Computed values

YRu₂GeAs [#107] by GGA-PBEsol => D(E) averaged from about 0.2 eV below to about 0.2 eV above EF 0.362 states/eV per atom, G_VRH 76.89 GPa, Young's modulus E in the Hill approximation 198.1 GPa, stiffness matrix element C11 261.3 GPa, stiffness matrix element C12 117.3 GPa, stiffness matrix element C13 100.2 GPa